compound  symmetry  system  functional  remark  result
chromium tantalum telluride (CrTaTe₄)  P2/m  -  DFT (LDA)  -  near-Fermi-level density of states (DOS, window half-width ≈ 0.2 eV) 0.454 states/eV per atom; electron spin polarization in an energy window around EF -3.24 %; highest spin moment of any atom 2.470 Bohr magnetons
D022 VPd₃  I4/mmm  -  DFT-PBE  not the ground state  near-Fermi-level density of states (DOS, window half-width ≈ 0.2 eV) 0.819 states/eV per atom; average Fermi velocity 2.952 10⁵ m/s; electron spin polarization in an energy window around EF 27.04 %; highest spin moment of any atom 0.437 Bohr magnetons
ordered K₀.₅Li₀.₅Au  P4/mmm  under an applied pressure of 2 GPa  PBEsol+D3(BJ)  -  near-Fermi-level density of states (DOS, window half-width ≈ 0.2 eV) 0.239 states/eV per atom
TiCo  Pm-3m  -  SCAN  doubtful  near-Fermi-level density of states (DOS, window half-width ≈ 0.2 eV) 1.386 states/eV per atom; average Fermi velocity 3.087 10⁵ m/s